According to r2SCAN+rVV10 with HSE06 band edges, an O-for-P substitution (OP) in In₇AlP₈ (F4̄3m) (Wyckoff position 16e (0.88, 0.88, 0.88), at the chemical potential limit most favorable to the defect) has a defect formation enthalpy with the Fermi energy at midgap of 3.08 eV.

At the hybrid DFT (HSE06) level, an As-for-Ge substitution (AsGe) in α-quartz GeO₂ shows a (1−/1+) charge transition level above the VBM of 4.29 eV and a (1−/1+) charge transition level below the CBM of 1.31 eV.

At the r2SCAN with HSE06 band edges level, interstitial H in LiSr2(CN2)Br3 (Fd-3m) shows a (1−/1+) charge transition level above the VBM of 3.17 eV and a (1−/1+) charge transition level below the CBM of 2.05 eV.

At the DFT (r2SCAN) level, a (100)-oriented AgPdZr₂F₁₁ surface (C2/m) (F termination above F and 2 F, from the bulk band edges) shows an ionisation energy of 7.33 eV.

According to PBE0, an Y-for-Hf substitution adjacent to a Ti-for-Hf substitution (YHf–TiHf) in ferroelectric orthorhombic HfO₂ has a binding energy E_b (Ti_Hf⁰ + Y_Hf⁰ -> (Ti_Hf–Y_Hf)⁰, > 0 is attractive) of 0.29 eV, a binding energy E_b (Ti_Hf⁰ + Y_Hf¹⁻ -> (Ti_Hf–Y_Hf)¹⁻, > 0 is attractive) of 0.15 eV, a binding energy E_b (Ti_Hf¹⁻ + Y_Hf¹⁻ -> (Ti_Hf–Y_Hf)²⁻, > 0 is attractive) of -0.10 eV and a binding energy E_b (Ti_Hf²⁻ + Y_Hf¹⁻ -> (Ti_Hf–Y_Hf)³⁻, > 0 is attractive) of -0.31 eV.

According to r2SCAN+rVV10, a (170)-oriented ZrS₃ surface (Cmcm) (S termination above S, Zr, S, S, S, S, Zr, S and Zr, from the bulk band edges) has an ionisation energy of 6.01 eV.

According to hybrid DFT (HSE06), a (001)-oriented Na₃GaF₆ surface (P2₁/c) (Na termination above F, from the bulk band edges) has a CBM depth below vacuum of 0.54 eV.

At the r2SCAN with HSE06 band edges level, BaSiF₆ (R3̄m) (remark: only lower bounds) shows a p-type pinning level above the valence band edge of 0.08 eV and an n-type pinning energy below the conduction band minimum of 2.44 eV.

According to DFT (r2SCAN), a (213̄4)-oriented Sr₃MoO₆ surface (R3̄) (Sr termination above SrO₆, Sr and 2 Mo) has a surface energy γ of 0.78 J/m^2.

According to DFT (r2SCAN), a (331)-oriented fluorite ThO₂ surface (O termination above Th, from the bulk band edges) has an ionisation energy of 5.51 eV.

According to r2SCAN+rVV10 with HSE06 band edges, V on Ge's site in GeSiS3 (P21/c) (remark: further charges may be stable) has a number of singly occupied orbitals in the +1 charge state of 2, a number of singly occupied orbitals in the 0 charge state of 3 and a number of singly occupied orbitals in the -2 charge state of 3.

At the DFT (r2SCAN) level, a (210)-oriented Sc₅Ir₄Si₁₀ surface (P4/mbm) (half a plane of Si termination above ScIr (out of ScIr₂), Si, ScSi, ScSi, half a plane of Si and Si and, on the other side, half a plane of Si termination above Ir (out of ScIr₂), Si, ScSi, ScSi, half a plane of Si and Si) shows an averaged surface energy E_surf of 1.76 J/m^2 and a tensile surface stress averaged over both faces and all in-plane directions of 1.4 N/m.

At the DFT (r2SCAN) level, a (101)-oriented YCo₄B₄ surface (P4₂/nmc) (half a plane of Y₂B₂ termination above Co) shows an atom-projected moment m of the Co atoms closest to the surface of 0.42 μB.

According to r2SCAN with HSE06 band edges, an O-for-P substitution (OP) in chalcopyrite ZnSiP₂ (I4̄2d) (under the most favorable growth conditions for the defect) has a defect formation enthalpy with the Fermi energy at midgap of 1.97 eV.

At the DFT (r2SCAN) level, the (010) surface of AgHg2BS4 (Pmn21) (ending in 2 S over 2 Hg, from the bulk band edges) shows a CBM depth below vacuum of 4.97 eV.

At the hybrid DFT (HSE06) level, an Y-for-Sr substitution (YSr) in SrCrO₄ (I4₁/a) (remark: further charges may be stable) shows a (0/1+) charge transition level above the VBM of 2.96 eV and a (0/1+) charge transition level below the CBM of 0.89 eV.

At the PBE0 level, antisite Si on the N sublattice adjacent to a P-for-Si substitution (SiN–PSi) in beta-Si₃N₄ (P6₃/m) (remark: P_Si–Si_N(0) can rearrange into a lower defect; P_Si–Si_N(-1) can rearrange into a lower defect; P_Si–Si_N can rearrange into a lower defect) shows a (1−/0) charge transition level above the VBM of 2.94 eV.

At the r2SCAN+rVV10 level, a (100)-oriented Cs₂WS₄ surface (Pnma) (CsS termination above CsS₂, from the bulk band edges) shows an ionisation energy of 5.32 eV.

At the r2SCAN with HSE06 band edges level, interstitial Pt in Mg2Pt3O8 (C2/m) (in equilibrium with the phases into which the crystal would decompose) (remark: further charges may be stable) shows a formation energy E_f of the defect with charge +2 for a Fermi level at the top of the valence band of 3.05 eV, a formation energy E_f of the defect with charge +1 for a Fermi level at the top of the valence band of 4.40 eV, a formation energy E_f of the defect with charge 0 for a Fermi level at the top of the valence band of 5.59 eV, a formation energy E_f of the defect with charge -1 for a Fermi level at the top of the valence band of 7.45 eV and a formation energy E_f of the defect with charge -2 for a Fermi level at the top of the valence band of 10.32 eV.

According to hybrid DFT (HSE06), a vacancy on the O sublattice (VO) in Bi₄Ta₂O₁₁ (P1̄) (crystallographic site 2i, (x, y, z) = (0.48, 0.45, 0.69)) (remark: further charges may be stable) has a (0/2+) charge transition level above the VBM of 2.80 eV and a (0/2+) charge transition level below the CBM of 1.26 eV.

According to DFT (r2SCAN), O at an interstitial site adjacent to N at an interstitial site (Oᵢ–Nᵢ) in 4H-SiC (remark: N_i–O_i can rearrange into a lower defect; the host may rearrange around N_i–O_i(+1)) has a (1+/2+) charge transition level above the VBM of 0.14 eV and a (1−/1+) charge transition level above the VBM of 1.16 eV.

At the DFT (r2SCAN) level, Fe at an interstitial site adjacent to a substitutional Au dopant (Feᵢ–Au_Si) in diamond cubic Si (remark: at or just beyond a band edge in HSE06) shows a (1+/2+) charge transition level above the VBM of -0.16 eV and a (2−/1−) charge transition level above the VBM of 0.96 eV.

According to DFT (r2SCAN), a random solid solution of Cr₀.₅Ta₁.₅AlC (P6₃/mmc) has an average first-neighbour Ta–C interatomic distance of 2.16 Å and an average first-neighbour Cr–C interatomic distance of 2.09 Å.

At the DFT (r2SCAN) level, a (0001)-oriented 1T-LiTiS₂ surface (P3̄m1) (half a plane of Li termination above S) shows a work function φ of 2.08 eV.